Calculated properties

LDA run on Au3MnB2C2 (P-6m2) finished: E_f = 1.00 eV/atom
MACE-MPA-0 (machine-learned potential) run on Cd6S5Te (P3m1) finished: E_f = -0.60 eV/atom
GGA-PBE run on Rh3Re (P6_3/mmc) finished: E_f = -0.09 eV/atom
GGA-PBE run on Ga7Cr5Tm (Imm2) finished: E_f = -0.15 eV/atom
PET-OMat-S (machine-learned potential) run on RbPbI2Br (Pmmm), started as Pmmm finished: E_f = -1.16 eV/atom
MS2 run on Mo3SnSeTe7 (P3m1) (remark: doubtful: it includes the strain energy of another functional's geometry) finished: E_f = -0.24 eV/atom
PET-OMat-S (machine-learned potential) run on TiSn3S8 (R-3m) finished: E_f = -0.56 eV/atom
GGA-PBE run on Al4SbAs3 (P-43m) finished: E_f = -0.40 eV/atom
GGA-PBE run on LaLuNb2O8 (C2) finished: E_f = -3.19 eV/atom
PET-OMAD-S (machine-learned potential) run on Ga3As2Sb (Imm2) finished: E_f = -0.24 eV/atom
rSCAN run on yttrium scandate (Pm-3m) (remark: doubtful: it includes the strain energy of another functional's geometry) finished: E_f = -3.41 eV/atom
GGA-PBEsol run on manganese nickel nitride (P-4m2) (remark: doubtful: it includes the strain energy of another functional's geometry) finished: E_f = -0.25 eV/atom